Within r2SCAN+rVV10, the band of the wag of NH2 bonded to Hf and Si (one mode per cell) at the reacting site after the step N-H* + Hf(NEtMe)4 → N-Hf(NEtMe)3* + HNEtMe on NH2-terminated α-cristobalite SiO2(101) (4.9 NH2/nm²) (1.6 nm² per periodic cell) (remark: not checked against measurements; one of several forms of this termination; the product may have lower forms) is found to have a per-cell infrared absorption intensity for light polarized normal to the surface of 19 km/mol. SiH3CH3* dissociation into CH3* and SiH3* on Cu(111) was studied in RPBE//rev-vdW-DF2 (remark: a lower path, on which other bonds change too, may exist), where its transition-state level on the energy profile, with the gas-phase reactant as zero equals 2.19 eV. Within ωB97M(2)//ωB97M-V, the gas-phase reaction BiBr3 + H2O → BiBr2(OH) + HBr (remark: not checked against measurements; the saddle lies below the separated products; the barrier from the reactants' complex may be much higher) is found to have an apparent enthalpy barrier of the single step at 298 K, relative to infinitely separated reactants of 55.0 kJ/mol. The etch step (*Si)SiH3 + *Si-H → *Si-*Si + SiH4(g), where the two that stay were already bonded before the step (SiH4 leaving, with a neighbour's H; once the site has reacted with 2 H2) on mono-H-terminated Si(100)-(2×1) (one H bonded to each dimer atom) (1.18 nm² slab cell) was studied in HSE06-D3(BJ)//r2SCAN+rVV10 with a ωB97M-V cluster correction (remark: r2SCAN+rVV10 missed its lab check on desorption; a better way to the gas may need less), where its energy to desorb the gaseous product equals 0.19 eV.